{"compound": "Hf2Pd3Ag", "space_group": "P4mm, tetragonal", "method": "PBEsol", "density of electronic states g(E) within roughly 0.4 eV on either side of the Fermi level [states/eV per atom]": 0.413}
{"compound": "Zn2Si", "space_group": "Fm-3m", "method": "HISS", "remark": "doubtful", "density of electronic states g(E) within roughly 0.4 eV on either side of the Fermi level [states/eV per atom]": 0.145}